Computed values

r²SCAN predicts that monoclinic La₄Mg₃Rh₂ (P2/m, no. 10) has an unscreened free-carrier plasma energy ħω_p of 2.64 eV, a minimum Drude plasma frequency over polarization directions of 1.92 eV, a lowest volume plasmon energy E_p of 11.30 eV, a plasmonic FOM (−Re ε/Im ε) at 633 nm of 0.26, a solar-weighted absorptance of an optically thick sample of 41 % and a luminous transmittance of a 10 nm thick film of 30 %.
r²SCAN predicts that tetragonal La₂Zn₄GaAl₃ (P4̄m2, no. 115) has an unscreened free-carrier plasma energy ħω_p of 4.81 eV, a minimum Drude plasma frequency over polarization directions of 4.10 eV, a lowest volume plasmon energy E_p of 13.26 eV, a plasmonic FOM (−Re ε/Im ε) at 633 nm of 0.01, a solar-weighted absorptance of an optically thick sample of 40 % and a luminous transmittance of a 10 nm thick film of 18 %.